CuRuTa$_2$ (space group #139)
functional: PET-OMAD-S (machine-learned potential)
remark: without LO-TO splitting
maximum zone-center phonon frequency (no LO-TO splitting): 226 cm^-1